optB88-vdW//rev-vdW-DF2 gives the reaction RuCp2* + H* → Ru(Cp)* + CpH* on Ru(10-11) (remark: the same calculation in rev-vdW-DF2 missed its lab check; the path may rise further; a lower path, on which other bonds change too, may exist; only an estimate, as no saddle converged) an E_a relative to separately adsorbed reactants of 1.59 eV.

rev-vdW-DF2 gives the reaction NH3* + Br* → NH2* + HBr* on Mo(110) precovered with 3.6 Br per nm² (slab area 1.12 × 10⁻¹⁴ cm² per cell) (remark: this method missed its lab check on clean surfaces' barriers) an E_a relative to separately adsorbed reactants of 1.80 eV and a reverse E_a relative to isolated adsorbed products of 0.27 eV.